Task: estimate the DFT-HSE06 result for KSnH in Ama2, no. 40.
Answer: formation energy -0.19 eV atom⁻¹

Q: What does WC give for RuRhCo3 in Cm, no. 8?
A: The total magnetic moment per atom is 0.81 Bohr magnetons per atom.

Q: What does EAM (force field) give for Pt2Pd7 in P-62m, no. 189 (remark: without LO-TO splitting)?
A: The highest-frequency Γ mode without LO–TO splitting is 198 cm-1.

Q: What does DFT-r2SCAN give for Cr replacing vanadium in V2W in I4/mmm, no. 139 (1/18 substitution)?
A: The unit-cell parameter a is 3.046 Å, the c is 9.062 Å, the avg. dopant–NN distance (8 neighbors) is 2.603 Å and the atomic volume change ΔΩ/Ω_0 is -0.570 %.

Q: What does r2SCAN+rVV10 give for ordered Sn0.5Si0.5 in P21, no. 4 (remark: doubtful: it includes the strain energy of another functional's geometry)?
A: The formation energy is 0.25 eV atom⁻¹.

Task: estimate the DFT-r2SCAN result for Ag3Au3Cu in Imm2, no. 44.
Answer: Au–neighbour distance averaged over the 12 closest atoms 2.874 Å

Task: estimate the DFT-PBEsol result for CoRh3Pt2Al8 in Cm.
Answer: formation energy -0.86 eV atom⁻¹

Q: What does HISS+SOC give for the (11-20) surface of SnGe3Se3Te in R3m (10.1 Å film)?
A: The valence band maximum below the vacuum level is 5.17 eV.